First-principles data

Pt(111) (clean surface), surface Pt atom (bonded to 9 Pt, and to N of the adsorbate; 0.2 Å above the adsorbate-free surface's top heavy atom) beside intact adsorbed SiMe3(NMe2), adsorption density 0.94 nm⁻² by PBEsol ΔSCF on r2SCAN+rVV10 geometries (remark: its lab check passed, but had no case like this) → core-level Pt 4f7/2 binding energy (from the Fermi level, calibrated to one measured line) 71.06 eV, core-level Pt 4f7/2 binding-energy shift (relative to the substrate's own line) -0.01 eV